Simulation summary

Within r2SCAN, a Ga atom (bonded to 5 O at 1.87 to 2.07 Å) in amorphous ternary oxide containing gallium and zinc in a mole ratio of 5 to 1 (quenched sample no. 4, free of defects) (remark: such values missed their lab check; a learned potential made the glass) is found to have a quadrupole coupling C_Q of ⁷¹Ga of -20.5 MHz and a field-gradient asymmetry η of 0.38.
A Ga atom (bonded to 4 O and 1 H; to 4 O without the defect; 1.97 Å from the defect) at an O vacancy holding two H (charge +2; as one H on metal and a hydroxyl; the missing O was bonded to 3 Ga; nearest metals Ga at 2.0 Å, Ga at 2.1 Å, Ga at 2.3 Å, Ga at 2.8 Å and Ga at 3.1 Å) in amorphous In-Ga oxide (In:Ga = 1:2) was studied in LAK on r²SCAN geometries (remark: such values missed their lab check; a learned potential made the glass), where its quadrupole coupling C_Q of ⁷¹Ga equals 23.3 MHz.
Within r2SCAN, a Ga atom (bonded to 4 O; 3.32 Å from the defect) at interstitial H (charge +1; as a hydroxyl; nearest metals Ga at 2.4 Å, In at 2.8 Å, Ga at 2.8 Å, Ga at 3.0 Å and In at 3.1 Å) in amorphous indium gallium zinc oxide with an atomic ratio of In:Ga:Zn = 1:4:1 (remark: such values missed their lab check; a learned potential made the glass) is found to have a quadrupole coupling C_Q of ⁷¹Ga of 20.2 MHz and a field-gradient asymmetry η of 0.74.
Within LAK on r²SCAN geometries, a Ga atom (bonded to 5 O; 2.33 Å from the defect) at interstitial H (charge -1; as a hydroxyl; nearest metals Ga at 2.3 Å, Ga at 2.8 Å, Ga at 2.8 Å, Ga at 2.8 Å and Ga at 3.2 Å) in amorphous ternary oxide containing indium and gallium in a mole ratio of 1 to 5 (remark: such values missed their lab check; a learned potential made the glass; the structure isn't a minimum in HSE06; metals trap two of the electrons, and in HSE06 such forms are almost never as stable as charge +1) is found to have a quadrupole coupling C_Q of ⁷¹Ga of -16.3 MHz.